Computed values

Calculations on Pt4Ag2InGa (P4/mmm) (+1% biaxial strain in the (001) plane) with DFT (PBEsol) yield a V/N of 15.9 Å³ per atom. With DFT (r2SCAN), we obtain for Fe3CoPd2 (C2/m) a V/N of 13.1 Å³ per atom. Calculations on In4AlP4As (R3m) (+2% biaxial strain parallel to (11-20)) with PET-OMAD-S+D3(BJ) (machine-learned potential) yield a V/N of 24.8 Å³ per atom. Calculations on NbAl5 (R32) with TM yield a V/N of 15.9 Å³ per atom. Calculations on TiSe3 (Cmcm) (+1.2% biaxial strain parallel to (010)) with rev-vdW-DF2 yield a V/N of 22.0 Å³ per atom. With DFT (PBEsol), we obtain for AlMo8 (I4/mmm) a V/N of 15.2 Å³ per atom. With DFT (PBEsol), we obtain for La3Rh2NiSn3 (P-62m) a V/N of 21.9 Å³ per atom. With DFT (PBEsol), we obtain for V2PdNi3 (P4/mmm) a V/N of 11.8 Å³ per atom.